Calculated properties

Calculations on the (100) surface of InGaAl2P4 [I-42m] (13.9 Å film) with mTASK yield a CBM depth below vacuum of 3.48 eV.